DFT results

Task: estimate the GGA-PBEsol result for FeCd13 (C2/m).
Answer: lattice constant a 11.83 Å, lattice constant b 8.414 Å, lattice constant c 5.721 Å, density 9.025 g/cm³, mean distance to the nearest neighbour 2.860 Å and β of the conventional cell 101.4 °

Q: What does CHGNet 0.3.0 (machine-learned potential) give for ScBi2FeO6 (R3) (-0.5% biaxial strain in the (0001) plane)?
A: The volume is 13.4 Å³ per atom.